| crystal | symmetry | system | observed | method | remark | result |
|---|---|---|---|---|---|---|
| Sr2PtNi3Ge4 | P-4m2 | neutral Sr_i, 30-atom cell, from the pure elements | - | rev-vdW-DF2 | doubtful: it includes the strain energy of another functional's geometry | formation energy 4.20 eV |
| ordered ZrNbFe2As1.5P0.5 | Pm | - | - | PBEsol | - | volume 13.9 Å³ per atom |
| CsBrF6 | R-3m | - | - | HSE06 | - | theoretical widest gap near the Fermi level 5.000 eV; theoretical gap between filled and empty levels 5.000 eV |
| MnS2O6F2 | P-3 | - | - | r2SCAN+rVV10 | doubtful | hole mass (harmonic mean over directions) 5.689 m_e |
| Nb2CoIrPb2 | P-4m2 | - | - | LDA (VWN) | - | theoretical band gap 0.84 eV |
| Mn5Co6Ge | Immm | - | - | r²SCAN | - | density of states within about 0.4 eV of the Fermi level 0.637 states/eV per atom; spin polarisation near the Fermi level 61.53 %; largest spin moment on one atom 3.140 μB |
| TiIr2RhAl4 | R-3m | Ga_Al (8-fold site), 1 in 16 | - | r²SCAN | not the ground state | lattice constant a 4.287 Å; lattice constant c 21.00 Å; mean distance from the doped site to its 8 nearest neighbours 2.607 Å; change in volume per atom 0.060 % |
| Ba5Sr4 | I4/mmm | neutral Sr_i, 27-atom cell | - | optB88-vdW | - | density of states within about 0.4 eV of the Fermi level 1.377 states/eV per atom |
| Nb3Ni | Pm-3n | - | - | r2SCAN+rVV10 | - | density of states within about 0.4 eV of the Fermi level 1.076 states/eV per atom |
| NaTl3Br4 | Cmmm | - | - | HSE06 | - | theoretical widest gap near the Fermi level 2.743 eV; theoretical gap between filled and empty levels 2.743 eV |
| (1 1 0) Co3Zn surface | P4/mmm | 7.1 Å film | - | LDA | - | density of states within about 0.2 eV of the Fermi level 1.340 states/eV per atom; spin polarisation near the Fermi level -70.39 %; largest spin moment on one atom 1.754 μB |
| Y2Pt6Al | - | (001) film, about 12 Å thick (on the ordered crystal's own axes), with Au for the outermost Pt | - | HSE06 | - | theoretical band gap 0.00 eV |
| InAl3As2Sb2 | R3m | neutral Sb vacancy (site 2 of 2), 32-atom cell, from the pure elements | - | r²SCAN | - | formation energy 3.82 eV |
| SiO2 | C2/c | - | SiO2 (amorphous, fused silica): band gap = 9.0 eV (298 K) | r2SCAN+rVV10 | - | theoretical widest gap near the Fermi level 6.636 eV; theoretical gap between filled and empty levels 6.636 eV |
| ordered Hf0.4Zr0.6N | I4/mmm | neutral Vac_Hf, 50-atom cell | - | PBEsol | - | density of states within about 0.4 eV of the Fermi level 0.264 states/eV per atom |
| (1 0 0) ordered In0.2Al0.8P0.2Sb0.8 surface | I-4 | 4.8 Å film | - | r²SCAN | - | mean distance to the nearest neighbour 2.635 Å; distance between the film's outermost nuclei 3.844 Å; shortest distance between two atoms 2.417 Å |
| ordered Sr0.5Ca0.5Y2O4 | Amm2 | - | - | PBEsol | - | transverse speed of sound in a polycrystal 3.152 km/s; elastic Debye temperature 434.1 K |
| NbWMo2 | P4/mmm | neutral H_i, 32-atom cell | - | r²SCAN | - | largest shift of a host atom 0.071 Å |
| HfPd2Ag | P4/mmm | - | - | r²SCAN | - | volume 16.9 Å³ per atom |
| 2H-AgNiO2 | P63/mmc | Co_Ag, 1 in 8 | - | r²SCAN | doubtful: the run may have ended in a false, metastable or unconverged electronic or spin state | density of states within about 0.4 eV of the Fermi level 0.410 states/eV per atom; spin polarisation near the Fermi level 57.86 %; net spin moment of the cell 11.11 μB; largest spin moment on one atom 2.012 μB |
| (0 0 1) TaNb2W2Si10 surface | Fmmm | 11.4 Å film | - | PBEsol | - | surface energy 2.59 J/m² |
| (11-20) ordered Cs0.5Na0.5CdSb surface | P-3m1 | 4.8 Å film | - | r²SCAN | - | ionization energy 3.71 eV |
| NbMoSeTe3 | P3m1 | neutral F_i, 24-atom cell | - | r2SCAN+rVV10 | - | spin polarisation near the Fermi level -23.97 % |
| (10-11) Y2Hf2Ir3 surface | R-3m | 7.8 Å film | - | HISS | - | theoretical band gap 0.00 eV |